DFT results

| Formula | Symmetry | Case | Theory | Remark | Result |
|---|---|---|---|---|---|
| BaPdAsO5 | C2/c, #15 | C_{As} center, substitution level 1/4 | r²SCAN | doubtful: the moment doesn't fit the electron count, so bands are partly filled on this k-mesh | total spin magnetic moment of the cell 1.667 Bohr magnetons; highest spin moment of any atom 0.384 Bohr magnetons |
| HfP2S6 | Fdd2 | Te substituting for P, 1 in 8 | PBEsol | - | total spin magnetic moment of the cell 1 Bohr magnetons; highest spin moment of any atom 0.149 Bohr magnetons |
| In2Ga5As6Sb | Cm, #8 | neutral H_{i} center, 42-atom simulation cell | HSE06 | doubtful | total spin magnetic moment of the cell 0.500 Bohr magnetons; highest spin moment of any atom 0.022 Bohr magnetons |
| CuGaCl2I2 | P1, #1 | neutral V_{Ga} center, 36-atom simulation cell | PBEsol | - | total spin magnetic moment of the cell 1 Bohr magnetons; highest spin moment of any atom 0.236 Bohr magnetons |
| reidite (zirconium orthosilicate) | I41/a, #88 | Br_{O} center, substitution level 1/16 | optPBE-vdW | - | total spin magnetic moment of the cell 1 Bohr magnetons; highest spin moment of any atom 0.536 Bohr magnetons |
| copper(I) nitride (Cu3N) | Pm-3m, #221 | Si_{N} center, with 11.1% silicon | PBEsol | doubtful: the moment doesn't fit the electron count, so bands are partly filled on this k-mesh | total spin magnetic moment of the cell 0.556 Bohr magnetons; highest spin moment of any atom 0.073 Bohr magnetons |
| RuPb3O6 | Cmc21, #36 | neutral V_{O} center (site 1 of 4), 40-atom simulation cell | rVV10 | doubtful | total spin magnetic moment of the cell 8 Bohr magnetons |
| CsCuBi2S4 | Cmcm, #63 | Cl_{S} center (next to 2 Cu), with 12.5% chlorine | GAM | doubtful | total spin magnetic moment of the cell 0.390 Bohr magnetons; highest spin moment of any atom 0.078 Bohr magnetons |
| Mg2HfTi3O10 | Cm, #8 | vanadium replacing Ti (site 3 of 3), with 16.7% vanadium | PBEsol | - | total spin magnetic moment of the cell 1 Bohr magnetons; highest spin moment of any atom 0.722 Bohr magnetons |
| M-type gadolinium tantalate | - | Rh_{Ta} center, substitution level 1/4 | PBEsol | - | total spin magnetic moment of the cell 30 Bohr magnetons; highest spin moment of any atom 6.878 Bohr magnetons |
| ErAgW2O8 | C2/m, #12 | Mo_{W} center (4-fold site), substitution level 1/4 | r²SCAN | - | total spin magnetic moment of the cell 6 Bohr magnetons; highest spin moment of any atom 2.929 Bohr magnetons |
| Li2VGeO5 | P4/nmm, #129 | Sn_{Ge} center, substitution level 1/4 | PBEsol | - | total spin magnetic moment of the cell 4 Bohr magnetons; highest spin moment of any atom 0.734 Bohr magnetons |
| cubic perovskite BZO | - | P_{O} center, substitution level 1/24 | r²SCAN | - | total spin magnetic moment of the cell 1 Bohr magnetons; highest spin moment of any atom 0.468 Bohr magnetons |
| MgZnMo2N4 | P-3m1, #164 | neutral V_{Mo} center, 32-atom simulation cell | SCAN | doubtful: the moment doesn't fit the electron count, so bands are partly filled on this k-mesh | total spin magnetic moment of the cell 0.624 Bohr magnetons; highest spin moment of any atom 0.175 Bohr magnetons |
| LaH2Cl | - | neutral H vacancy (6-fold site) in a sheet, 72-atom cell | WC | - | total spin magnetic moment of the cell 1 Bohr magnetons; highest spin moment of any atom 0.228 Bohr magnetons |
| CoGaB2O6 | R-3 | Cd substituting for Ga, 1 in 4 | LMBJ | - | total spin magnetic moment of the cell 7 Bohr magnetons; highest spin moment of any atom 1.932 Bohr magnetons |